Simulation summary

crystal; space group; case; functional; electron affinity [eV]
cadmium cyanamide (CdCN₂); R-3m; (01-12) face, outermost layer N, subsurface CdC, from the bulk band edges; HSE06; 2.10
iron trigallide (FeGa₃); P4₂/mnm; (100) face, outermost layer a half-occupied layer of Ga, subsurface FeGa₂, from the bulk band edges; r²SCAN; 4.03
MgZnMnF₆; P-31c; (10-11) face, outermost layer F, subsurface F and Mg, from the bulk band edges; r2SCAN+U; 2.42
Hf₃SnO₈; P2; (001) face, outermost layer 2 O, subsurface 2 Hf, from the bulk band edges; HSE06; 2.78
K₂NaInSb₂; Cmce; (130) face, outermost layer K, subsurface Sb, K, NaIn, Sb, K and Sb, from the bulk band edges; HSE06; 1.74
SrBi₂B₄O₁₀; P-1; (010) face, outermost layer a half-occupied layer of O, subsurface B, from the bulk band edges; r²SCAN; 1.99
Ba₂Mn₂As₂O; C2/m; (111) face, outermost layer Mn, subsurface Ba, from the bulk band edges; r²SCAN; 2.19
TlAgS; Pnma; (100) face, outermost layer a half-occupied layer of Tl, subsurface S, from the bulk band edges; r²SCAN; 3.23
rhombohedral cesium germanium chloride; R3m; (10-10) face, outermost layer Cl, subsurface CsGe, from the bulk band edges; r2SCAN+rVV10; 3.15
Mg₂SeS; P3m1; (10-10) face, outermost layer MgS, subsurface MgSe, from the bulk band edges; HSE06; 2.76
BaMoF₆; P-1; (10-1) face, outermost layer F, subsurface F, F and BaMo, from the bulk band edges; HSE06; 4.86
MgCd3Te4; I-42m; (102) surface, ending in MgCd3Te4 over MgCd3Te4, from the bulk band edges; r2SCAN+rVV10; 4.06
Ag3VSe3S; R3m; (10-11) surface, ending in half a plane of Ag over Se, from the bulk band edges; r2SCAN+rVV10; 3.43
K2TiF6; P-3m1; (10-10) surface, ending in K over F, from the bulk band edges; HSE06; 1.86
Ga2AlAsSe3; Cm; (010) surface, ending in Ga2AlAsSe3 over Ga2AlAsSe3, from the bulk band edges; HSE06; 4.24
hafnium selenite (Hf(SeO₃)₂); P2₁/c; (011) face, outermost layer O, subsurface Se and O, from the bulk band edges; r²SCAN; 3.61